Simulation summary

Q: What does DFT (r2SCAN) give for the Ga₀.₉Si₀.₁O₁.₅₅/4H-SiC insulator-semiconductor interface (remark: a learned potential made the glass)?
A: The insulator density is 4.501 g/cm³ and the insulator's optical permittivity is 3.117.

Q: What does DFT (r2SCAN) give for the P₀.₉Si₀.₁O₂.₄₅/Si insulator-semiconductor interface (remark: a learned potential made the glass; this method failed its lab check)?
A: The insulator density is 1.962 g/cm³ and the insulator's optical permittivity is 2.000.